Calculated properties

bare (0001)-oriented cobalt surface, ordered monolayer of the phosphonic acid C11H25O3P (R-PO(OH)2 → RPO3H* + ½ H2, R = undecyl), surface density 3.17 molecules per nm², 1 in each cell
functional: rev-vdW-DF2
N_gauche in the tails: 0 per cell
⟨N_bonds⟩ (molecule–surface): 2 per molecule
mean O_ads–Co_surf bond length: 2.00 Å

4-monolayer-thick WS2 film stacked AbA/BcB/CbC/AcA from bottom to top, atomic planes listed from the bottom, A/B/C for anions and a/b/c for cations
functional: r2SCAN+rVV10
remark: not checked against measurements
mean electrostatic potential at the atomic positions in layer 2 referenced to that in layer 1 (bottom layer counted first): -46.8 mV
electron transfer into layer 2 from the underlying layer 1: 1.61 ×10¹² cm⁻²
mean electrostatic potential at the atomic positions in layer 3 referenced to that in layer 2 (bottom layer counted first): 0.0 mV
electron transfer into layer 3 from the underlying layer 2: 0.00 ×10¹² cm⁻²
mean electrostatic potential at the atomic positions in layer 4 referenced to that in layer 3 (bottom layer counted first): 46.8 mV
electron transfer into layer 4 from the underlying layer 3: -1.61 ×10¹² cm⁻²